Relaxed structures from a DFT study of interstitial O near the interface of amorphous ZrO2 on amorphous Al2O3

They can include metastable forms and reference structures, such as a clean host or a free molecule. Learned potentials proposed many of the starting structures, and made any amorphous part.

A periodic cell (Al52O159Zr40, net moment 2 μB), relaxed in r2SCAN:
251
Lattice="11 0 0 0 11 0 0 0 23.5601" pbc="T T T"
Al 3.228 7.112 0.134
O 0.682 4.5 0.154
Zr 10.981 6.543 0.169
Zr 4.606 2.178 0.35
Zr 1.085 9.451 0.411
O 7.054 7.24 0.505
O 2.285 0.135 0.585
O 9.58 3.109 0.567
O 3.687 5.396 0.567
Zr 8.125 1.769 0.833
Zr 4.458 9.986 1.027
O 10.066 8.277 1.054
Zr 8.005 8.908 1.075
O 1.627 7.523 1.294
O 4.354 7.75 1.437
O 8.607 10.914 1.403
O 7.406 4.962 1.582
O 0.831 1.927 1.671
O 6.292 9.835 1.742
O 4.375 1.014 1.938
Zr 5.322 5.756 1.884
O 4.978 3.628 1.97
O 10.191 5.85 2.113
Zr 10.997 3.791 2.179
O 0.724 9.799 2.406
O 6.965 1.59 2.58
O 3.295 9.842 2.696
Zr 2.07 0.578 2.77
O 1.612 4.309 3.093
Zr 10.617 8.029 3.064
O 8.474 8.914 3.122
Zr 2.963 7.908 3.275
Zr 8.265 5.313 3.393
O 3.928 6.112 3.388
O 6.633 6.675 3.376
Zr 7.418 10.767 3.502
Zr 5.199 2.363 3.554
O 9.49 3.59 3.589
O 1.229 7.05 3.94
O 3.325 1.547 4.093
O 9.107 0.721 4.167
O 6.93 3.886 4.211
O 9.372 6.926 4.397
O 0.999 0.731 4.48
O 6.034 9.514 4.454
Zr 2.676 4.96 4.632
O 4.41 3.861 4.71
Zr 7.447 7.916 4.875
Zr 8.36 2.471 5.021
O 10.879 8.941 4.971
O 6.537 1.359 5.095
O 3.426 8.377 5.169
Zr 10.419 10.823 5.517
O 8.438 9.699 5.62
O 1.826 3.359 5.659
O 7.501 5.943 5.71
Zr 2.382 1.381 5.986
Zr 5.813 4.715 6.011
Zr 10.915 7.122 6.057
O 1.609 5.889 6.179
Zr 4.783 9.427 6.167
O 4.193 0.401 6.294
O 10.041 1.931 6.281
O 10.199 5.153 6.299
O 4.163 5.888 6.448
O 7.7 3.423 6.711
O 6.515 8.288 6.671
O 1.343 10.835 6.778
O 4.864 3.213 7.226
Zr 0.747 4.094 7.223
Zr 5.782 1.39 7.504
Zr 8.489 5.22 7.53
O 1.101 8.057 7.461
O 9.358 7.327 7.618
Zr 7.84 9.672 7.573
O 9.961 10.43 7.567
O 7.812 0.784 7.674
Zr 2.885 6.881 7.708
O 1.588 2.296 7.94
O 5.846 10.331 7.946
O 6.426 5.245 8.005
O 3.771 8.726 7.985
Zr 9.594 1.579 8.267
O 10.016 3.706 8.418
Zr 0.786 9.857 8.461
O 1.57 5.406 8.556
O 3.99 0.98 8.884
Zr 5.116 4.147 9.081
O 6.183 2.362 9.293
O 4.117 6.011 9.43
O 0.03 0.705 9.546
O 8.453 9.299 9.489
O 8.632 5.573 9.551
Zr 4.342 10.042 9.57
Zr 2.277 1.755 9.813
O 3.236 3.606 9.86
Zr 9.517 7.438 9.87
O 2.224 10.407 9.854
O 8.977 2.155 10.132
O 0.101 8.703 10.051
O 2.327 7.408 10.243
O 5.834 8.498 10.151
Zr 2.124 5.338 10.515
O 0.837 3.683 10.624
Zr 9.642 4.044 10.6
O 5.861 10.94 10.702
O 10.72 6.043 11.043
O 5.621 4.004 11.131
Zr 4.526 7.25 11.05
Zr 7.337 9.613 11.171
Zr 5.69 1.859 11.278
Zr 10.187 0.866 11.498
O 3.774 1.494 11.547
O 8.514 7.8 11.547
O 3.72 9.084 11.485
Zr 1.6 8.953 11.573
O 1.325 1.432 11.785
O 8.194 0.399 11.943
O 8.283 4.441 12.112
O 3.279 5.947 12.196
O 6.226 6.586 12.169
O 10.212 2.748 12.29
Al 6.576 4.861 12.262
O 10.973 10.107 12.296
Al 0.92 3.171 12.358
Al 10.812 6.277 12.821
Al 2.749 1.223 12.994
O 1.144 7.46 12.985
O 6.383 2.001 13.144
Al 7.635 7.33 13.098
O 7.166 9.095 13.139
O 0.75 4.804 13.169
O 2.137 10.457 13.457
Al 8.071 1.319 13.577
O 2.237 2.916 13.551
O 9.175 6.292 13.655
Al 2.756 6.603 13.801
O 9.836 0.747 13.853
O 6.705 4.714 14.011
O 4.123 0.715 14.123
Al 8.466 4.553 14.118
Al 0.338 10.667 14.05
O 3.415 8.191 14.249
O 8.655 2.822 14.461
Al 3.579 9.97 14.54
O 4.428 5.949 14.604
O 7.132 0.398 14.812
Al 5.606 1.409 14.818
Al 1.551 4.094 14.818
Al 6.941 9.632 14.808
O 6.844 7.327 14.881
O 0.891 1.192 15.068
Al 10.239 2.125 15.068
Al 5.474 4.744 15.244
O 1.981 5.819 15.241
Al 4.916 7.607 15.156
O 5.246 9.435 15.173
O 10.842 3.848 15.448
O 10.829 9.653 15.397
O 5.227 3.029 15.485
O 8.267 9.156 15.879
O 8.448 5.219 15.963
Al 8.225 7.307 16.089
Al 2.2 1.371 16.217
O 2.387 3.208 16.167
O 3.084 10.735 16.151
O 10.002 7.08 16.373
O 9.672 1.245 16.506
Al 9.327 10.445 16.538
Al 10.253 5.194 16.582
Al 0.051 8.469 16.678
O 5.304 0.984 16.776
O 4.39 7.379 16.84
Al 2.26 6.266 16.969
O 5.861 4.873 17.079
Al 5.515 2.673 17.231
O 1.62 7.926 17.339
O 7.281 2.885 17.541
Al 7.668 4.694 17.513
O 0.72 5.513 17.516
Al 4.361 10.713 17.582
O 7.365 7.155 17.669
O 8.035 0.018 17.815
Al 8.54 1.691 17.753
O 10.354 9.713 17.817
O 2.457 1.56 17.925
Al 2.514 3.421 17.951
Al 5.641 7.743 17.981
O 9.579 4.391 18.104
O 3.181 5.227 18.08
O 5.621 9.508 18.123
O 2.851 10.076 18.441
O 4.37 3.197 18.556
Al 4.888 5.071 18.634
Al 2.063 8.599 18.912
Al 7.026 10.22 18.963
O 1.14 3.577 19.106
Al 0.115 5.077 19.191
O 9.152 2.071 19.337
O 7.6 5.108 19.266
O 5.354 6.676 19.349
O 4.504 0.551 19.351
Al 10.682 10.395 19.426
Al 2.605 0.624 19.498
Al 7.98 6.924 19.465
O 0.777 0.708 19.722
O 9.719 6.782 19.653
O 7.715 8.79 19.693
Al 8.804 3.839 19.781
O 0.631 8.976 19.865
O 3.028 7.859 20.145
O 1.088 6.244 20.166
O 6.816 0.391 20.329
Al 0.861 2.392 20.406
O 5.275 4.488 20.412
O 2.621 2.074 20.547
Al 3.915 3.238 20.549
Al 10.949 7.535 20.614
O 9.443 10.762 20.588
Al 8.302 1.294 20.748
O 10.276 4.176 20.74
O 3.374 10.512 20.918
Al 2.639 6.282 21.021
O 7.815 3.054 21.054
Al 5.144 0.308 21.196
Al 5.683 6.095 21.182
O 7.242 6.955 21.208
O 2.939 4.532 21.366
Al 7.187 8.701 21.385
Al 3.892 8.769 21.426
O 5.561 9.366 21.425
O 5.016 2.247 21.543
Al 6.344 3.445 21.835
O 4.285 6.946 21.96
O 0.363 2.389 22.141
O 10.979 8.044 22.308
Al 9.49 10.601 22.342
O 8.524 1.05 22.507
Al 10.29 3.832 22.586
O 6.322 5.048 22.589
O 8.294 9.32 22.6
O 1.899 6.351 22.67
O 9.359 5.476 22.93
O 4.965 0.279 23.061
Al 2.444 4.526 23.133
O 3.069 8.887 23.078
O 0.036 10.919 23.076
O 2.718 2.756 23.442
Al 1.227 1.511 23.495
O 6.548 2.641 23.473
Al 7.691 5.697 23.509

A periodic cell (Al52O159Zr40, charge -2), relaxed in r2SCAN:
251
Lattice="11 0 0 0 11 0 0 0 23.5601" pbc="T T T"
Al 3.472 7.05 0.014
O 0.701 4.493 0.145
Zr 0.006 6.534 0.202
Zr 4.628 2.152 0.328
Zr 1.103 9.443 0.39
O 3.79 5.335 0.54
O 7.004 7.209 0.536
O 2.298 0.122 0.562
O 9.598 3.109 0.556
Zr 8.126 1.78 0.822
O 9.955 8.217 1.039
Zr 4.443 10.004 1.011
Zr 7.965 8.889 1.051
O 8.557 10.909 1.404
O 1.402 7.57 1.486
O 4.348 7.684 1.466
O 0.84 1.913 1.646
O 7.43 4.945 1.583
O 6.254 9.799 1.771
O 4.341 0.995 1.948
Zr 5.365 5.712 1.924
O 4.995 3.605 2.005
O 10.185 5.783 2.125
Zr 0.004 3.768 2.17
O 0.625 9.888 2.356
O 6.949 1.583 2.574
Zr 2.054 0.566 2.749
O 3.22 9.792 2.66
Zr 10.653 8.064 3.01
O 1.628 4.297 3.081
O 8.464 8.921 3.113
Zr 2.96 7.856 3.26
Zr 8.316 5.311 3.384
O 3.94 6.073 3.411
O 6.661 6.657 3.388
Zr 7.42 10.755 3.465
Zr 5.19 2.333 3.563
O 9.503 3.56 3.587
O 1.219 7.034 4.021
O 3.31 1.535 4.094
O 9.097 0.709 4.169
O 6.951 3.892 4.212
O 9.399 6.938 4.371
O 0.994 0.73 4.477
O 6.055 9.518 4.464
Zr 2.689 4.918 4.635
O 4.423 3.833 4.737
Zr 7.479 7.914 4.87
O 10.909 8.961 4.933
Zr 8.352 2.464 5.021
O 6.529 1.37 5.108
O 3.451 8.371 5.137
Zr 10.418 10.817 5.512
O 8.47 9.672 5.633
O 1.813 3.337 5.652
O 7.533 5.947 5.715
Zr 2.38 1.362 5.981
Zr 5.845 4.708 6.014
Zr 10.987 7.114 5.986
O 1.658 5.859 6.192
Zr 4.796 9.412 6.157
O 4.201 0.383 6.279
O 10.041 1.922 6.276
O 10.233 5.171 6.293
O 4.2 5.887 6.471
O 7.729 3.434 6.708
O 6.528 8.277 6.666
O 1.349 10.817 6.774
O 4.893 3.207 7.228
Zr 0.761 4.092 7.233
O 1.115 8.047 7.438
Zr 5.78 1.373 7.509
Zr 8.517 5.244 7.525
O 9.348 7.34 7.629
Zr 7.854 9.65 7.577
O 9.971 10.427 7.568
O 7.817 0.774 7.67
Zr 2.905 6.868 7.724
O 1.587 2.288 7.929
O 5.857 10.313 7.946
O 6.451 5.239 8.007
O 3.774 8.719 7.975
Zr 9.599 1.574 8.261
O 10.032 3.708 8.41
Zr 0.792 9.843 8.461
O 1.558 5.42 8.566
O 3.989 0.963 8.853
Zr 5.133 4.145 9.083
O 6.184 2.349 9.303
O 4.133 6.014 9.435
O 0.035 0.699 9.539
O 8.644 5.572 9.548
O 8.466 9.308 9.497
Zr 4.343 10.037 9.565
Zr 2.277 1.756 9.812
O 3.237 3.621 9.805
O 2.227 10.407 9.845
Zr 9.525 7.435 9.865
O 8.982 2.156 10.119
O 5.836 8.492 10.149
O 0.113 8.695 10.054
O 2.339 7.407 10.243
Zr 2.133 5.333 10.518
O 0.86 3.671 10.624
Zr 9.646 4.041 10.602
O 5.848 10.932 10.714
O 10.73 6.03 11.041
O 5.612 4.006 11.13
Zr 4.527 7.253 11.064
Zr 7.34 9.612 11.174
Zr 5.694 1.856 11.293
Zr 10.192 0.858 11.498
O 3.752 1.548 11.478
O 8.51 7.785 11.535
O 3.722 9.091 11.474
Zr 1.603 8.956 11.599
O 1.328 1.424 11.775
O 8.195 0.401 11.926
O 8.282 4.442 12.096
O 3.271 5.943 12.197
O 6.228 6.576 12.166
O 10.216 2.749 12.271
Al 6.576 4.844 12.272
O 10.97 10.104 12.298
Al 0.929 3.156 12.363
Al 10.819 6.258 12.822
Al 2.79 1.213 12.969
O 1.137 7.451 12.98
O 6.432 2.067 13.116
Al 7.639 7.32 13.101
O 7.199 9.091 13.132
O 0.756 4.787 13.171
O 2.128 10.479 13.445
Al 8.079 1.348 13.564
O 2.244 2.895 13.554
O 9.185 6.279 13.647
O 9.841 0.767 13.83
Al 2.765 6.599 13.818
O 4.224 0.68 13.95
O 6.708 4.721 14.02
Al 8.466 4.566 14.149
Al 0.341 10.686 14.07
O 3.403 8.205 14.225
O 8.67 2.838 14.459
O 4.431 5.951 14.578
Al 3.592 10.022 14.56
O 7.139 0.411 14.767
Al 5.584 1.397 14.82
Al 1.553 4.07 14.841
Al 6.941 9.652 14.792
O 6.863 7.316 14.864
O 0.857 1.204 15.097
Al 10.235 2.131 15.088
Al 4.903 7.619 15.139
O 5.258 9.416 15.121
Al 5.473 4.752 15.261
O 1.977 5.806 15.253
O 10.806 9.659 15.392
O 5.231 3.037 15.501
O 10.834 3.861 15.463
O 8.245 9.174 15.886
O 8.445 5.222 15.972
Al 8.216 7.329 16.095
O 3.058 10.754 16.097
O 2.365 3.18 16.184
Al 2.182 1.307 16.256
O 9.991 7.099 16.376
O 9.622 1.259 16.508
Al 10.234 5.203 16.607
Al 9.274 10.463 16.574
O 5.295 0.941 16.675
Al 0.042 8.498 16.69
O 4.375 7.362 16.812
Al 2.221 6.271 16.987
O 5.86 4.957 17.059
Al 5.474 2.579 17.255
O 1.595 7.924 17.355
Al 7.627 4.728 17.526
O 7.231 2.909 17.571
O 0.684 5.524 17.553
Al 4.269 10.768 17.621
O 7.357 7.164 17.662
O 7.97 0.055 17.82
Al 8.501 1.716 17.763
O 10.33 9.742 17.823
O 2.483 1.535 17.954
Al 2.51 3.381 17.966
Al 5.617 7.762 17.954
O 5.574 9.511 18.046
O 9.547 4.394 18.116
O 3.135 5.245 18.101
O 4.359 3.251 18.516
O 2.844 10.062 18.521
Al 4.855 5.093 18.593
Al 2.065 8.633 18.92
Al 6.891 10.286 18.942
O 1.112 3.556 19.114
Al 0.101 5.055 19.226
O 4.628 0.631 19.277
O 9.145 2.073 19.337
O 7.587 5.146 19.284
O 5.322 6.695 19.326
Al 10.707 10.4 19.436
Al 7.969 6.982 19.455
Al 2.744 0.531 19.588
O 7.652 8.846 19.634
O 0.829 0.672 19.749
O 9.698 6.831 19.669
Al 8.772 3.847 19.782
O 0.601 8.951 19.862
O 2.958 7.867 20.215
O 1.044 6.199 20.265
O 6.839 0.342 20.416
Al 0.923 2.326 20.383
O 5.269 4.503 20.388
O 2.665 2.091 20.523
Al 3.934 3.255 20.535
Al 10.94 7.537 20.64
O 9.466 10.766 20.6
Al 8.303 1.281 20.748
O 10.216 4.216 20.753
O 7.787 3.033 21.035
Al 5.05 0.306 21.086
Al 5.711 6.118 21.125
Al 2.625 6.289 21.057
O 3.3 10.59 21.117
O 7.234 7.03 21.188
Al 7.143 8.788 21.327
O 2.939 4.541 21.384
Al 3.788 8.908 21.423
O 5.497 9.367 21.405
O 4.996 2.286 21.593
Al 6.34 3.458 21.828
O 4.321 6.93 21.945
O 0.384 2.395 22.114
O 0.037 8.052 22.345
Al 9.489 10.601 22.345
O 8.559 1.073 22.517
O 6.376 5.069 22.535
Al 10.304 3.836 22.567
O 8.26 9.338 22.588
O 1.97 6.374 22.775
O 9.375 5.493 22.953
O 5.035 0.287 23.1
Al 2.474 4.509 23.147
O 0.034 10.913 23.089
O 3.089 8.825 23.157
Al 1.245 1.497 23.461
O 2.73 2.74 23.456
O 6.565 2.683 23.488
Al 7.701 5.7 23.508

A periodic cell (Al52O159Zr40, charge -1, net moment 1 μB), relaxed in r2SCAN:
251
Lattice="11 0 0 0 11 0 0 0 23.5601" pbc="T T T"
O 0.722 4.497 0.134
Al 3.286 7.102 0.071
Zr 0.029 6.548 0.15
Zr 4.647 2.302 0.45
Zr 1.136 9.438 0.394
O 9.645 3.103 0.53
O 3.737 5.376 0.532
O 2.339 0.127 0.592
O 7.102 7.237 0.56
Zr 8.16 1.797 0.844
Zr 4.495 9.972 1.012
O 10.113 8.286 1.052
Zr 8.045 8.923 1.064
O 1.684 7.505 1.266
O 4.387 7.748 1.396
O 8.609 10.935 1.449
O 7.457 4.965 1.593
O 0.88 1.926 1.672
O 6.316 9.817 1.763
Zr 5.363 5.801 1.88
O 4.326 1.109 2.009
O 5.031 3.686 2.029
O 10.238 5.857 2.114
Zr 0.023 3.796 2.16
O 0.822 9.749 2.425
O 6.959 1.605 2.588
O 3.385 9.86 2.7
Zr 2.129 0.586 2.775
O 1.632 4.304 3.092
Zr 10.638 8.021 3.064
O 8.501 8.915 3.12
Zr 2.958 7.926 3.232
Zr 8.288 5.314 3.4
O 3.929 6.141 3.367
O 6.644 6.673 3.391
Zr 7.425 10.773 3.474
Zr 5.2 2.376 3.609
O 9.5 3.578 3.564
O 1.247 7.037 3.923
O 3.317 1.587 4.146
O 9.098 0.726 4.188
O 6.955 3.908 4.239
O 9.381 6.927 4.402
O 1.008 0.728 4.479
O 6.05 9.531 4.457
Zr 2.671 4.999 4.625
O 4.414 3.908 4.718
Zr 7.455 7.931 4.882
Zr 8.359 2.484 5.032
O 10.89 8.943 4.975
O 6.516 1.395 5.119
O 3.419 8.4 5.136
Zr 10.421 10.826 5.52
O 8.453 9.682 5.635
O 1.834 3.392 5.672
O 7.499 5.972 5.741
Zr 2.357 1.396 6.002
Zr 5.811 4.745 6.027
Zr 10.898 7.138 6.079
O 1.596 5.915 6.181
Zr 4.769 9.432 6.15
O 4.176 0.398 6.281
O 10.039 1.952 6.284
O 10.183 5.162 6.296
O 4.156 5.921 6.455
O 7.711 3.441 6.728
O 6.506 8.306 6.673
O 1.312 10.845 6.789
O 4.858 3.234 7.228
Zr 0.728 4.118 7.222
Zr 5.743 1.398 7.506
Zr 8.479 5.234 7.548
O 1.094 8.082 7.467
O 9.365 7.326 7.647
Zr 7.816 9.699 7.581
O 9.927 10.453 7.57
O 7.784 0.81 7.672
Zr 2.87 6.894 7.715
O 1.524 2.309 7.934
O 6.41 5.255 8.018
O 3.755 8.733 7.973
O 5.824 10.342 7.952
Zr 9.564 1.616 8.269
O 9.992 3.742 8.435
Zr 0.734 9.87 8.469
O 1.524 5.445 8.557
O 3.925 0.976 8.832
Zr 5.097 4.164 9.1
O 6.132 2.359 9.311
O 4.095 6.035 9.448
O 8.398 9.309 9.502
O 10.973 0.721 9.55
O 8.578 5.593 9.574
Zr 4.292 10.053 9.555
Zr 2.232 1.768 9.797
O 3.194 3.633 9.793
O 2.171 10.424 9.843
Zr 9.459 7.451 9.908
O 0.058 8.698 10.047
O 8.928 2.185 10.135
O 5.788 8.498 10.172
O 2.299 7.412 10.284
Zr 2.109 5.335 10.507
O 0.802 3.715 10.634
Zr 9.588 4.071 10.634
O 5.795 10.951 10.698
O 5.582 4.008 11.149
O 10.641 6.067 11.086
Zr 4.473 7.279 11.092
Zr 7.272 9.632 11.191
Zr 5.665 1.865 11.299
Zr 10.124 0.884 11.505
O 3.717 1.565 11.458
O 3.672 9.127 11.46
O 8.45 7.842 11.586
Zr 1.54 8.967 11.581
O 1.271 1.45 11.761
O 8.113 0.43 11.949
O 8.225 4.455 12.149
O 3.254 5.888 12.195
O 6.167 6.573 12.214
O 10.17 2.766 12.291
Al 6.508 4.842 12.331
O 10.881 10.109 12.28
Al 0.88 3.187 12.362
Al 2.723 1.234 12.921
Al 10.771 6.286 12.863
O 1.122 7.46 13.002
Al 7.567 7.346 13.119
O 6.354 2.075 13.16
O 0.701 4.805 13.192
O 7.01 9.102 13.154
O 2.068 10.437 13.313
O 2.22 2.919 13.524
Al 8.02 1.342 13.604
O 9.118 6.316 13.685
O 9.784 0.757 13.843
Al 2.743 6.549 13.79
O 4.144 0.657 13.917
Al 0.282 10.669 14.043
O 6.653 4.699 14.083
O 3.519 8.143 14.071
Al 8.42 4.562 14.171
Al 3.505 9.961 14.356
O 8.633 2.83 14.485
O 4.391 5.869 14.667
O 7.056 0.391 14.787
Al 5.518 1.407 14.778
Al 1.529 4.061 14.841
Al 6.863 9.629 14.847
O 6.794 7.361 14.91
O 0.858 1.186 15.033
Al 10.216 2.121 15.082
Al 4.89 7.539 15.148
O 1.951 5.806 15.241
O 5.137 9.439 15.303
Al 5.441 4.66 15.359
O 10.791 9.637 15.376
O 10.822 3.839 15.47
O 5.259 2.947 15.675
O 8.235 9.168 15.867
O 2.844 10.549 15.906
O 8.449 5.22 15.997
O 2.361 3.129 16.148
Al 8.226 7.317 16.106
Al 2.212 1.24 16.187
O 10.007 7.082 16.385
O 5.054 0.754 16.534
O 9.648 1.238 16.515
Al 10.252 5.193 16.617
Al 9.279 10.439 16.584
Al 0.062 8.48 16.674
O 4.304 7.425 16.832
Al 2.264 6.256 16.971
Al 4.29 10.189 16.991
O 5.895 5.052 17.084
O 1.622 7.916 17.334
Al 5.491 2.233 17.445
Al 7.624 4.683 17.529
O 0.74 5.477 17.529
O 7.235 2.871 17.564
O 7.388 7.194 17.684
O 8.02 0.025 17.848
Al 8.528 1.701 17.776
O 10.363 9.719 17.812
O 2.595 1.485 17.887
Al 2.586 3.348 17.916
O 3.198 5.193 18.039
Al 5.644 7.67 17.961
O 5.599 9.412 17.977
O 9.621 4.375 18.137
O 3.07 10.031 18.381
O 4.391 3.209 18.571
Al 4.907 5.025 18.607
O 5.579 0.864 18.709
Al 2.171 8.646 18.859
Al 6.766 10.39 18.908
O 1.22 3.481 19.113
Al 0.216 4.966 19.195
O 7.643 5.155 19.272
O 5.324 6.639 19.346
Al 2.789 0.475 19.42
O 9.148 2.08 19.355
Al 10.736 10.375 19.415
Al 7.962 7.032 19.469
O 0.93 0.61 19.698
O 9.671 7.023 19.704
O 7.478 8.909 19.689
Al 8.83 3.876 19.793
O 0.73 8.989 19.832
O 1.105 6.23 20.14
O 3.055 7.901 20.166
Al 1.059 2.254 20.384
O 5.354 4.463 20.43
O 2.807 1.964 20.46
Al 4.003 3.219 20.539
O 6.819 0.349 20.559
Al 0.015 7.571 20.593
O 9.518 10.789 20.591
O 10.293 4.261 20.736
Al 8.339 1.3 20.78
O 3.771 10.596 20.789
Al 2.679 6.294 20.984
O 7.88 3.074 21.101
Al 5.717 6.104 21.17
O 7.245 7.01 21.209
O 2.97 4.508 21.314
Al 7.198 8.764 21.414
Al 3.951 8.853 21.412
Al 5.264 0.303 21.507
O 5.074 2.255 21.604
Al 6.391 3.474 21.851
O 4.305 6.935 21.942
O 5.614 9.347 21.876
O 0.461 2.388 22.08
O 0.084 8.078 22.31
Al 9.564 10.608 22.335
O 8.589 1.049 22.54
Al 10.348 3.835 22.541
O 6.366 5.082 22.6
O 1.937 6.328 22.637
O 8.392 9.313 22.603
O 9.403 5.494 22.942
Al 2.479 4.527 23.088
O 3.076 8.9 23.051
O 0.093 10.944 23.096
O 5.091 0.409 23.27
O 2.755 2.76 23.431
Al 1.279 1.509 23.495
O 6.609 2.704 23.511
Al 7.737 5.709 23.521
